Relaxed structures from a DFT study of a Si vacancy near the interface of SiO2 on Si(111)

They can include metastable forms and reference structures, such as a clean host or a free molecule. Learned potentials proposed many of the starting structures, and made any amorphous part.

A periodic cell (H12O170Si363, charge -1, net moment 1 μB), relaxed in HSE06:
545
Lattice="11.5491 13.3358 0 -11.5491 13.3358 0 -0.2515 0.7446 30.4363" pbc="T T T"
Si -2.022 16.915 0.464
Si -1.987 3.611 0.568
Si -0.084 0.274 0.707
Si 0.043 6.904 0.722
Si 3.763 6.945 0.739
Si -5.915 10.329 0.69
Si -1.92 10.347 0.706
Si 5.606 10.327 0.725
Si -3.79 13.517 0.665
Si 7.612 13.523 0.672
Si 2.012 16.815 0.725
Si 0.036 20.22 0.741
Si -1.954 23.582 0.697
Si 1.868 23.596 0.74
Si 1.975 3.443 0.761
Si 1.842 10.344 0.762
Si -7.718 13.711 0.794
Si 3.714 13.714 0.825
Si -5.854 16.916 0.837
Si -3.92 20.165 0.849
Si 3.772 20.245 0.756
Si -3.908 6.863 0.862
Si -0.049 15.662 0.906
Si 5.685 16.915 0.855
Si -3.913 9.189 1.349
Si 7.6 9.148 1.366
Si -9.664 12.509 1.443
Si -3.879 15.775 1.401
Si 7.667 15.786 1.407
Si -0.071 2.497 1.457
Si 1.911 5.717 1.477
Si -1.917 5.798 1.483
Si -7.77 9.14 1.521
Si -0.043 9.141 1.482
Si 3.736 9.166 1.532
Si -5.79 12.523 1.482
Si 5.652 12.524 1.518
Si 9.559 12.462 1.487
Si -1.749 12.57 1.453
Si 1.698 12.589 1.46
Si -1.92 19.09 1.454
Si 1.901 19.055 1.52
Si -0.044 22.457 1.5
Si -5.881 19.141 1.579
Si 5.689 19.141 1.592
Si -7.708 15.822 1.765
Si 3.829 15.822 1.793
Si -0.058 15.667 3.512
Si -3.922 9.14 3.749
Si -0.064 2.475 3.831
Si -1.95 5.786 3.839
Si 1.885 5.76 3.844
Si -0.059 9.128 3.834
Si 7.634 9.127 3.762
Si -1.989 12.435 3.776
Si -9.684 12.477 3.816
Si -5.829 12.472 3.84
Si 1.88 12.452 3.794
Si 9.563 12.46 3.84
Si -3.871 15.777 3.782
Si 7.658 15.786 3.795
Si -1.941 19.084 3.809
Si -0.06 22.452 3.848
Si -7.763 9.124 3.866
Si 3.787 9.129 3.873
Si 5.7 12.472 3.868
Si -5.849 19.133 3.91
Si 1.871 19.076 3.865
Si 5.694 19.134 3.921
Si -7.737 15.801 4.051
Si 3.791 15.793 4.071
Si -1.944 14.656 4.544
Si -0.049 17.882 4.515
Si -3.893 4.678 4.599
Si -0.044 4.68 4.647
Si -5.82 8.037 4.63
Si -1.999 8.026 4.589
Si 1.859 7.998 4.612
Si 5.725 8.032 4.633
Si -3.903 11.341 4.595
Si 7.635 11.339 4.604
Si -7.764 11.362 4.622
Si -0.057 11.36 4.602
Si 3.777 11.354 4.647
Si 1.809 14.655 4.608
Si 9.569 14.685 4.619
Si -3.891 18.001 4.585
Si -1.995 21.33 4.582
Si 1.861 21.322 4.616
Si -0.055 24.687 4.609
Si 3.791 4.702 4.723
Si -9.706 14.679 4.663
Si -5.78 14.676 4.663
Si 5.755 14.678 4.678
Si 3.789 18.03 4.73
Si -1.968 14.683 6.919
Si -3.895 18.018 6.946
Si -0.056 17.968 6.9
Si -3.901 4.687 6.958
Si -0.054 4.686 6.995
Si 3.791 4.696 7.049
Si -5.828 8.034 6.986
Si -1.996 8.021 6.962
Si 1.862 8.007 6.966
Si 5.723 8.031 6.989
Si -3.909 11.339 6.955
Si -0.066 11.347 6.957
Si 7.64 11.337 6.967
Si -7.766 11.356 6.984
Si 3.783 11.35 7
Si -9.705 14.677 7.018
Si -5.806 14.675 7.006
Si 1.826 14.674 6.974
Si 5.736 14.675 7.018
Si 9.561 14.686 6.979
Si -1.993 21.341 6.953
Si 1.861 21.339 6.964
Si -0.066 24.687 6.967
Si 3.786 18.028 7.052
Si -3.88 13.559 7.743
Si -1.98 16.896 7.725
Si -0.062 20.206 7.707
Si 1.851 23.564 7.745
Si -0.082 0.227 7.786
Si -1.986 3.577 7.755
Si 1.86 3.573 7.788
Si -3.912 6.909 7.768
Si -0.064 6.915 7.759
Si 3.792 6.925 7.779
Si -1.985 10.242 7.761
Si 1.847 10.229 7.751
Si 5.715 10.248 7.78
Si -5.833 10.254 7.77
Si -7.755 13.579 7.78
Si -0.083 13.558 7.773
Si 3.777 13.581 7.764
Si 7.652 13.553 7.775
Si -5.811 16.91 7.754
Si 1.85 16.894 7.766
Si 5.735 16.911 7.761
Si -3.911 20.236 7.765
Si 3.793 20.258 7.775
Si -1.983 23.565 7.756
Si -1.992 3.586 10.103
Si 1.858 3.582 10.133
Si -3.919 6.915 10.133
Si -0.057 6.918 10.119
Si 3.788 6.918 10.125
Si -1.988 10.248 10.127
Si 1.836 10.223 10.104
Si 5.712 10.25 10.135
Si -5.839 10.253 10.125
Si -7.764 13.583 10.146
Si -3.903 13.563 10.098
Si -0.093 13.563 10.131
Si 3.777 13.584 10.133
Si 7.636 13.557 10.124
Si -5.81 16.914 10.099
Si -1.987 16.915 10.078
Si 1.851 16.908 10.115
Si 5.737 16.913 10.102
Si -3.916 20.246 10.133
Si -0.056 20.232 10.08
Si 3.787 20.25 10.119
Si -1.987 23.577 10.123
Si 1.837 23.56 10.098
Si -0.092 26.901 10.142
Si -0.08 2.469 10.883
Si -1.98 5.813 10.89
Si 1.87 5.805 10.919
Si -7.775 9.139 10.875
Si -3.909 9.146 10.913
Si -0.082 9.124 10.946
Si 3.773 9.141 10.887
Si -9.704 12.442 10.879
Si 1.843 12.442 10.875
Si -5.828 12.471 10.919
Si 5.706 12.468 10.93
Si -7.742 15.835 10.884
Si -3.891 15.784 10.872
Si -0.084 15.799 10.878
Si 3.802 15.833 10.876
Si 7.652 15.784 10.885
Si -5.849 19.125 10.91
Si -1.974 19.137 10.875
Si 1.867 19.13 10.9
Si 5.7 19.124 10.908
Si -0.079 22.444 10.921
Si -3.908 22.476 10.916
Si -2.015 12.461 10.952
Si 9.535 12.454 10.955
Si -0.078 2.477 13.223
Si -1.968 5.824 13.239
Si 3.761 9.144 13.228
Si -9.72 12.431 13.223
Si 1.828 12.43 13.22
Si -3.885 15.785 13.221
Si -0.085 15.806 13.22
Si 7.661 15.784 13.231
Si -7.734 15.869 13.23
Si 3.814 15.865 13.222
Si -1.96 19.149 13.226
Si 3.762 22.476 13.212
Si 1.879 5.811 13.283
Si -0.102 9.118 13.324
Si -3.91 9.152 13.273
Si -5.839 12.477 13.285
Si -2.047 12.475 13.326
Si 5.698 12.474 13.298
Si 9.504 12.47 13.327
Si -5.862 19.119 13.271
Si 1.876 19.136 13.264
Si 5.689 19.116 13.267
Si -0.099 22.446 13.305
Si -3.91 22.485 13.277
Si -9.662 14.695 13.838
Si 1.885 14.693 13.827
Si -5.854 8.029 13.941
Si -3.883 18.018 13.925
Si 7.664 18.018 13.937
Si -0.053 4.694 14.025
Si 5.694 8.032 13.956
Si -7.778 11.349 14.007
Si 3.758 11.35 14.035
Si -5.832 14.731 14.008
Si 5.712 14.729 14.017
Si -0.048 18.019 14.026
Si 1.868 21.356 14.043
Si -2.039 8.006 14.145
Si 1.865 8.032 14.068
Si -0.122 11.359 14.057
Si -1.979 14.711 14.114
Si 9.577 14.711 14.1
Si -2.034 21.331 14.125
Si -0.12 24.688 14.058
Si -3.958 11.341 14.176
Si 7.587 11.341 14.177
Si 3.769 18.05 14.175
Si -7.778 18.053 14.191
Si -9.627 14.676 16.122
Si 1.918 14.67 16.108
Si -3.865 17.991 16.238
Si -5.863 8.031 16.256
Si 5.684 8.037 16.275
Si -7.815 11.341 16.35
Si -5.845 14.748 16.349
Si 7.686 17.989 16.251
Si -0.025 4.712 16.373
Si 1.867 8.047 16.427
Si 3.715 11.346 16.387
Si -0.192 11.358 16.412
Si 5.707 14.744 16.361
Si -0.013 18.025 16.378
Si 1.875 21.367 16.398
Si -0.187 24.687 16.419
Si -2.083 7.95 16.547
Si -1.959 14.74 16.51
Si 9.606 14.742 16.486
Si -2.074 21.268 16.521
Si -4.01 11.321 16.594
Si 7.537 11.323 16.596
Si -7.784 18.069 16.643
Si 3.766 18.062 16.622
Si -7.754 13.579 17.02
Si 0.057 13.614 17.049
Si 3.786 13.59 17.035
Si 1.737 10.288 17.131
Si -11.486 13.616 17.057
Si 7.615 13.639 17.139
Si 1.764 23.611 17.078
Si 1.806 3.446 17.155
Si -1.937 3.675 17.234
Si -4.109 6.784 17.163
Si -0.048 6.926 17.181
Si -3.96 13.631 17.15
Si 1.828 16.759 17.161
Si -5.75 16.975 17.159
Si -1.942 17.016 17.235
Si 5.794 16.975 17.159
Si -4.102 20.118 17.157
Si -0.036 20.246 17.159
Si 3.84 7.059 17.323
Si -6 10.15 17.257
Si -2.065 10.174 17.329
Si 5.54 10.16 17.272
Si 3.847 20.384 17.302
Si -2.074 23.487 17.305
H -7.806 13.611 18.5
H 3.715 13.654 18.515
O -11.027 13.791 18.642
O 0.545 13.762 18.624
O 1.496 2.99 18.729
O -4.656 6.462 18.711
O 1.594 16.267 18.738
O -4.627 19.788 18.711
O 1.668 23.672 18.71
O 1.562 10.353 18.761
O -4.19 13.827 18.772
O 7.454 13.877 18.76
O -5.394 17.203 18.765
O 6.114 17.215 18.77
O -1.827 3.907 18.873
O 4.115 7.471 18.925
O -6.311 9.851 18.87
O 5.212 9.875 18.885
O -1.832 17.272 18.87
O 4.131 20.783 18.904
O -1.988 10.008 18.983
O -2.04 23.273 18.954
Si 0.155 6.835 19.513
Si 0.144 20.188 19.49
Si 1.173 14.928 19.555
Si -10.377 14.965 19.55
Si -4.983 18.5 19.657
Si 6.545 18.508 19.658
Si -7.015 8.736 19.842
H 1.21 5.869 19.889
Si 4.495 8.768 19.858
H 1.169 19.213 19.93
O -1.3 6.267 20.048
O -1.331 19.653 20.009
O 0.566 8.303 20.127
O -3.632 11.66 20.115
O 7.98 11.695 20.075
Si -3.568 13.267 20.134
Si 7.992 13.299 20.147
O 0.582 21.663 20.056
Si 1.614 22.92 20.129
Si -2.036 4.818 20.208
Si 1.553 9.598 20.183
Si -2.026 18.188 20.203
O -2.041 13.744 20.264
O -9.028 14.446 20.271
Si -2.657 10.405 20.402
O 9.48 13.832 20.42
O 2.42 14.321 20.383
Si -2.668 23.728 20.372
O -3.628 4.905 20.457
O 3.093 9.238 20.513
O -3.618 18.238 20.484
O 3.137 22.541 20.504
O 0.033 15.27 20.641
O 0.106 1.895 20.727
O -6.248 18.704 20.661
O 5.307 18.706 20.697
O -6.017 8.508 21.121
O 5.48 8.554 21.147
O -3.553 9.235 21.053
O -3.612 22.626 21.07
O 1.107 24.007 21.2
O 1.051 10.644 21.303
O 7.053 13.789 21.321
O -4.353 13.841 21.385
Si -0.989 14.252 21.369
O -1.504 24.05 21.423
O -1.429 4.151 21.527
O -1.542 10.774 21.495
Si 10.62 14.24 21.473
O -6.795 14.721 21.531
O -1.341 17.559 21.507
O 4.625 14.662 21.647
Si -8.388 14.814 21.698
Si 3.033 14.77 21.801
O -0.193 12.967 21.929
Si -4.834 9.163 22.041
Si -0.129 24.622 22.015
O -0.184 26.234 21.961
Si 6.659 9.219 22.061
Si -0.164 11.359 22.084
O -8.814 16.313 22.147
O 2.633 16.315 22.094
Si -6.4 18.87 22.266
Si 5.176 18.873 22.303
Si -5.524 14.231 22.382
Si 5.978 14.239 22.391
O -1.697 15.147 22.524
O 1.325 6.758 22.561
O -5.234 10.626 22.603
O 6.248 10.679 22.631
O 1.494 20.645 22.601
O -4.911 6.09 22.691
O 3.886 6.457 22.728
O 10.038 15.134 22.698
O -4.969 19.489 22.656
Si -1.174 16.663 22.83
O 3.947 19.835 22.767
Si -1.099 3.367 22.883
H 0.528 7.144 22.924
O -8.906 13.793 22.85
O 2.466 13.875 23.042
H 0.761 21.086 23.032
O -6.465 17.474 23.077
O 5.05 17.498 23.146
O 0.448 3.458 23.224
O 6.611 15.441 23.241
O -5.945 12.988 23.288
O 0.341 16.518 23.29
O -4.436 8.404 23.434
O 5.647 13.058 23.405
O -4.978 15.375 23.362
Si 2.004 3.411 23.534
Si 1.901 16.781 23.466
O -4.499 21.792 23.452
O 0.018 24.139 23.537
Si 2.506 6.36 23.597
Si 2.522 19.84 23.556
O -0.042 11.04 23.651
O 2.128 18.311 23.783
Si -5.496 11.573 23.881
Si 6.034 11.605 23.935
Si -4.511 6.9 24.015
Si -4.564 20.272 23.991
O -1.804 4.061 24.142
O 2.445 4.834 24.102
Si -5.583 16.638 24.136
Si 6.015 16.639 24.118
O -1.898 17.388 24.059
Si -9.275 14.053 24.413
O -3.111 6.348 24.644
Si 2.279 14.254 24.629
O -3.15 19.712 24.569
O -10.79 13.602 24.68
O -9.202 15.643 24.662
O 2.446 15.862 24.684
O 7.261 17.418 24.747
O -6.725 11.066 24.787
O 4.785 11.151 24.844
O -4.357 17.45 24.755
O -4.206 11.749 24.856
O 7.345 11.71 24.891
H 9.868 13.102 24.904
O 2.308 24.222 24.937
O 2.301 7.237 24.951
O 2.253 11.159 25.004
Si -2.935 18.149 25
Si 0.733 23.908 24.956
Si -2.881 4.782 25.07
Si 0.689 10.792 25.063
O -5.768 19.989 25.054
O 5.815 19.985 25.063
O 2.402 20.458 25.059
O 0.815 13.927 25.206
O 0.62 9.213 25.349
O 0.615 22.344 25.293
O -8.237 13.253 25.354
H -1.624 13.528 25.432
O 5.141 16.133 25.371
O -6.514 16.198 25.377
O 3.404 13.438 25.463
Si -7.996 11.668 25.58
Si 3.557 11.832 25.647
Si -0.423 26.396 25.646
O 0.018 24.874 26.032
Si 1.454 8.04 26.073
Si -0.362 13.294 26.133
Si 1.481 21.256 26.119
O -0.001 11.704 26.207
Si -4.024 11.964 26.456
Si 7.558 11.968 26.479
O -2.498 18.052 26.546
O -2.457 4.635 26.623
Si -5.817 19.629 26.638
Si 5.755 19.623 26.645
O 7.555 13.538 26.848
O 0.319 7.218 26.909
O -2.625 11.302 26.922
O 8.959 11.293 26.926
O -4.086 13.523 26.851
Si -6.444 16.603 26.942
Si 5.189 16.585 26.921
O 10.997 13.957 26.968
O -5.753 18.067 27.025
O 5.866 18.056 26.999
O 0.336 20.46 26.964
O -4.509 7.074 27.176
O 2.479 8.616 27.182
O -5.198 11.213 27.236
O -7.786 11.434 27.168
O 3.778 11.539 27.225
O -4.503 20.381 27.154
O 2.467 21.9 27.226
O 4.366 6.827 27.273
O 6.376 11.276 27.296
O 4.377 20.117 27.289
O -0.478 13.939 27.629
O -3.041 15.745 27.645
O 3.733 16.644 27.568
O -7.897 16.658 27.614
O -5.605 15.493 27.747
O -0.641 16.618 27.732
O -0.568 3.159 27.788
O -0.923 9.41 27.833
O 6.009 15.489 27.755
O 8.568 15.711 27.829
Si -2.182 17.091 27.807
O -0.906 22.699 27.81
Si -2.086 3.701 27.899
Si -4.217 14.703 27.946
O -9.95 15.101 27.937
Si 3.762 8.11 28.023
O -6.671 9.214 28.042
O 4.877 9.265 28.006
Si -6.536 10.817 28.003
Si 5.019 10.868 28.027
Si 7.369 14.672 27.984
Si 3.765 21.392 28.048
Si 0.002 1.663 28.054
O -2.075 7.077 28.076
Si -0.643 7.822 28.072
Si -2.245 10.303 28.134
O 1.586 15.322 28.071
O -2.076 20.385 28.111
Si -0.635 21.112 28.091
Si -2.223 23.599 28.113
Si -3.568 7.649 28.317
O -3.474 9.258 28.308
Si -3.574 20.962 28.302
O -3.466 22.571 28.261
Si 0.018 15.289 28.396
Si -8.832 15.963 28.719
Si 2.821 16.08 28.758
O -2.492 17.766 29.249
O -2.286 4.418 29.34
O -4.119 14.136 29.447
O -0.434 1.099 29.501
O 0.019 7.601 29.52
O 3.394 7.714 29.53
O -2.08 11.149 29.487
O -6.464 11.341 29.517
O 7.359 14.048 29.468
O 0.026 20.933 29.544
O -2.059 24.419 29.487
O 2.006 3.797 29.604
O 5.089 11.344 29.553
O -8.008 14.904 29.633
O 2.269 17.363 29.591
O 3.398 20.989 29.551
O -4.241 7.211 29.698
H 1.623 11.01 29.707
O 3.569 14.968 29.676
O -4.279 20.562 29.678
H 1.626 24.299 29.684
H -6.279 17.677 29.795
H 5.286 17.674 29.81
O -0.28 15.357 30.002
